Computed values

An ordered monolayer of the phosphonic acid C4H11O3P (R-PO(OH)2 → RPO3* + H2, R = butyl) on clean W(110) single-crystal surface (molecular coverage 3.54 nm⁻², 1 per periodic cell) was studied in rev-vdW-DF2 (remark: this kind of calculation missed its lab check), where its monolayer height, measured from the uncoated surface's highest atom to the molecules' highest atom with H omitted equals 5.9 Å.
An ordered monolayer of the alkyne C20H38 (R-C≡CH → RCC* + ½ H2, R = octadecyl) on clean Cu(111) single-crystal surface (molecular coverage 5.21 nm⁻², 2 per periodic cell) was studied in rev-vdW-DF2 (remark: this kind of calculation missed its lab check), where its monolayer height, measured from the uncoated surface's highest atom to the molecules' highest atom with H omitted equals 22.0 Å.
Within rev-vdW-DF2, an ordered monolayer of the thiol C2H6S (R-SH → RS* + H*, R = ethyl, H* on a surface anion) on clean (-111) surface of monoclinic HfO2 (molecular coverage 4.58 nm⁻², 2 per periodic cell) (remark: this kind of calculation missed its lab check; protons moved, so the layer isn't quite the equation's product) is found to have a monolayer height, measured from the uncoated surface's highest atom to the molecules' highest atom with H omitted of 3.8 Å.
Within rev-vdW-DF2, an ordered monolayer of the phosphonic acid C11H25O4P (R-PO(OH)2 → RPO3H* + H*, R = 11-hydroxyundecyl, H* on a surface anion) on bare anatase TiO2(101) (3.45 molecules per nm², 2 per cell) (remark: this kind of calculation missed its lab check) is found to have a monolayer height, measured from the uncoated surface's highest atom to the molecules' highest atom with H omitted of 11.6 Å.
Within rev-vdW-DF2, an ordered monolayer of the phosphonic acid C18H39O3P (R-PO(OH)2 → RPO3H* + ½ H2, R = octadecyl) on clean Mo(110) single-crystal surface (molecular coverage 4.77 nm⁻², 1 per periodic cell) (remark: this kind of calculation missed its lab check) is found to have a monolayer height, measured from the uncoated surface's highest atom to the molecules' highest atom with H omitted of 22.4 Å.
Within rev-vdW-DF2, an ordered monolayer of the sulfonic acid C10H5F17O3S (R-SO3H → RSO3* + H*, R = 1H,1H,2H,2H-perfluorodecyl, H* on a surface anion) on bare Cu2O(111) (2.15 molecules per nm², 2 per cell) (remark: this kind of calculation missed its lab check; a non-stoichiometric surface may be more stable; includes a rearrangement of the surface) is found to have a monolayer height, measured from the uncoated surface's highest atom to the molecules' highest atom with H omitted of 10.2 Å.
An ordered monolayer of the phosphonic acid C8H19O3P (R-PO(OH)2 → RPO3H* + ½ H2, R = octyl) on clean Ir(111) single-crystal surface (molecular coverage 4.49 nm⁻², 2 per periodic cell) was studied in rev-vdW-DF2 (remark: this kind of calculation missed its lab check), where its monolayer height, measured from the uncoated surface's highest atom to the molecules' highest atom with H omitted equals 11.9 Å.
An ordered monolayer of the thiol C6H5F9S (R-SH → RS* + H*, R = 1H,1H,2H,2H-perfluorohexyl, H* on a surface anion) on Al2O3(0001) (α phase, clean surface) (molecular coverage 2.04 nm⁻², 2 per periodic cell) was studied in rev-vdW-DF2 (remark: this kind of calculation missed its lab check), where its monolayer height, measured from the uncoated surface's highest atom to the molecules' highest atom with H omitted equals 7.2 Å.
An ordered monolayer of the phosphonic acid C4H11O3P (R-PO(OH)2 → RPO3H* + ½ H2, R = butyl) on clean Ru(0001) single-crystal surface (molecular coverage 3.17 nm⁻², 1 per periodic cell) was studied in rev-vdW-DF2 (remark: this kind of calculation missed its lab check), where its monolayer height, measured from the uncoated surface's highest atom to the molecules' highest atom with H omitted equals 5.4 Å.
Within rev-vdW-DF2, an ordered monolayer of the carboxylic acid C7H6O2 (R-COOH → RCOO* + ½ H2, R = phenyl) on bare TiN(100) (4.48 molecules per nm², 2 per cell) (remark: this kind of calculation missed its lab check) is found to have a monolayer height, measured from the uncoated surface's highest atom to the molecules' highest atom with H omitted of 6.9 Å.
Within rev-vdW-DF2, an ordered monolayer of the thiol C12H26S (R-SH → RS* + H*, R = dodecyl, H* on a surface anion) on bare AlN(10-10) surface (molecular coverage 2.59 nm⁻², 2 per periodic cell) (remark: this kind of calculation missed its lab check) is found to have a monolayer height, measured from the uncoated surface's highest atom to the molecules' highest atom with H omitted of 9.1 Å.